Calculated properties

| formula | symmetry | functional | result |
|---|---|---|---|
| PdRbCsS₂ | No. 44 | r2SCAN+rVV10 shifted to the HSE06 gap | calculated energy difference ΔE (absorption onset minus band gap) 0.69 eV; photon energy hν at the 10 per micron onset of direct absorption 3.35 eV; α_dir(589 nm) 0.00 per μm; ideal solar conversion efficiency of a 0.5 micron thick PV cell without phonon-assisted absorption 4.6 % |
| Na3Sc3CrSe8 | R-3m | DFT-r2SCAN | Bader partial charge averaged over Na sites 0.86 e; Bader partial charge averaged over Sc sites 1.80 e; Bader partial charge averaged over Cr sites 1.28 e; Bader partial charge averaged over Se sites -1.16 e |
| Rh₅CrAs | No. 123 | DFT-r2SCAN | Cr 3d projected DOS at the Fermi level (states/eV per Cr atom) 0.75; Rh 4d projected DOS at the Fermi level (states/eV per Rh atom) 0.87; As 4s projected DOS at the Fermi level (states/eV per As atom) 0.017; As 4p projected DOS at the Fermi level (states/eV per As atom) 0.14 |
| RhCoZrMg | No. 99 | DFT-r2SCAN | calculated band gap Eg 0.0 eV |